DFT results

formula; theory; remark; segregation energy from the same defect in bulk CoSi2 (negative if bound) [eV]
diffusion of the pair of substitutional B and a vacancy on Si sites along the Σ11 (113)[1-10] symmetric tilt grain boundary in fluorite CoSi2; r²SCAN; not checked against measurements; -2.30